First-principles data

crystal; symmetry; case; functional; remark; result
GeSc2Se2Te2; Imm2, No. 44; -; WC; doubtful: the gap is so narrow that the bands may be inverted; hole mass (harmonic mean over directions) 0.249 m_e
barium ruthenium tantalum oxide (Ba2RuTaO6); Fm-3m, No. 225; -; RPBE; -; "density of states within about 0.2 eV of the Fermi level 0.358 states/eV per atom; spin polarisation near the Fermi level -90.32 %; largest spin moment on one atom 0.770 μB"
CdZn3Te4; Amm2; -; HSE06@PBE; -; calculated smallest direct gap 1.627 eV
Na2HCl; R-3m, No. 166; +3% equibiaxial strain in (0001); HSE06@PBE; -; calculated band gap 4.93 eV
manganese aluminum boride (MnAl2B6); R-3m, No. 166; -; GGA-PBE; -; "density 3.959 g/cm³; mean distance to the nearest neighbour 1.913 Å; lattice constant a 5.142 Å; lattice constant c 9.551 Å; mean distance from the Mn site to its 12 nearest neighbours 2.337 Å"
MoSTe; R3m, No. 160; -; SCAN; doubtful: it includes the strain energy of another functional's geometry; formation energy -0.57 eV per atom
indium gallium nitride (InGa5N6); Cm, No. 8; (001)-plane biaxial strain: +4.5%, cell clamped out of plane; HSE06@PBE; -; calculated band gap 1.82 eV
ordered Sn0.75Si0.25O2; Immm, No. 71; -; GGA-PBEsol; -; "lowest optical phonon at the zone centre (negative if imaginary) 98.86 cm⁻¹; mean electronic relative permittivity 4.364; long-wavelength refractive index (mean over directions) 2.089"